Computed values

Q: What does r²SCAN+rVV10 give for a neutral native As interstitial in InAl$_7$P$_4$As$_4$ (space group No. 6) (relative to the pure elements, supercell of 32 atoms)?
A: The E$_f$ is 3.51 eV.

Task: estimate the r²SCAN+D3(BJ) result for a neutral Zr-on-S antisite (site 1 of 2) in ZrS2I2 (space group C2/m) (30-atom cell, from the pure elements).
Answer: E$_f$ 1.05 eV

Task: estimate the HSE06 result for a neutral Rh vacancy in Ru$_2$RhAl$_3$ (space group No. 164) (relative to the pure elements, supercell of 36 atoms) (remark: doubtful: it includes the strain energy of another functional's geometry).
Answer: E$_f$ 3.32 eV

Task: estimate the PBEsol result for a neutral Sn vacancy in Ag$_4$SnBi (space group No. 216) (relative to the pure elements, supercell of 24 atoms).
Answer: E$_f$ 0.84 eV

Task: estimate the MACE-MPA-0 (machine-learned potential) result for a neutral Ni vacancy in Ni$_2$Se$_3$ (space group No. 167) (30-atom supercell, Ni-rich conditions).
Answer: E$_f$ 0.96 eV

Task: estimate the HSE06 result for a neutral P vacancy in BaMnRhP2 (space group I-4m2) (25-atom cell, from the pure elements) (remark: doubtful: it includes the strain energy of another functional's geometry).
Answer: E$_f$ -3.15 eV

Q: What does r²SCAN+SOC give for a neutral As-on-In antisite in Sr$_2$InAs$_2$ (space group No. 9) (relative to the pure elements, supercell of 30 atoms) (remark: doubtful: it includes the strain energy of another functional's geometry)?
A: The E$_f$ is 0.32 eV.

Task: estimate the LDA result for a neutral Cd-on-Pb antisite (site 6 of 6) in Pb6Cd2SeTe7 (space group Pm) (32-atom cell, from the pure elements) (remark: doubtful: it includes the strain energy of another functional's geometry).
Answer: E$_f$ 0.50 eV